| Compound | Symmetry | Case | Theory | Remark | Result |
|---|---|---|---|---|---|
| RuPdP | No. 216 | - | r2SCAN+SOC | - | DOS near E_F (about ±0.2 eV) 0.391 states/eV per atom; Fermi velocity averaged over the Fermi surface 7.175 10⁵ m/s |
| Sc2PN | No. 123 | P = 1.5 GPa | PBEsol | without LO-TO splitting | highest Γ-point phonon frequency 467 cm-1 |